First-principles data

Zr₃As₂(001) surface [Pnma], 10.1 Å film; r²SCAN; density of states within about 0.2 eV of the Fermi energy 0.699 states/eV per atom